Simulation summary

HfZrTa2Nb2N6 (Cm)
functional: PBE
cell volume per atom: 11.1 Å^3/atom

eta-Sn$_{4}$Au (001) surface (Ccce, orthorhombic), 9.8-Å-thick slab
functional: r2SCAN
mean nearest-neighbour distance: 2.787 Å
slab thickness between the outermost nuclei: 8.821 Å
closest atom–atom distance: 2.744 Å

Cd$_{3}$Se$_{2}$S (010) surface (Cmc2$_{1}$, orthorhombic), 3.7-Å-thick slab
functional: r2SCAN
electron affinity: 3.66 eV

tetragonal FeCoTe2 (P-4m2), 2D sheet, 3 layers
functional: LDA
remark: doubtful
density of states within about 0.2 eV of the Fermi energy: 0.722 states/eV per atom